formula	symmetry	theory	elastic modulus c46 [GPa]
La3 O10 Os2	C2/m	r2SCAN	-3.7